DFT results

Within DFT (PBEsol), In on Si's site in beta-Si3N4 (space group P63/m) (charge -1) (remark: its small supercell probably lowers the symmetry) is found to have an In–N interatomic distance (3 closest N neighbours) of 2.02 Å, a radial force constant kr between In and each of its 3 nearest N neighbours of 14.3 eV/Å², an In–N distance (4th nearest N atom) of 2.04 Å and a k_stretch(In–N) for the 4th nearest N of 12.9 eV/Å².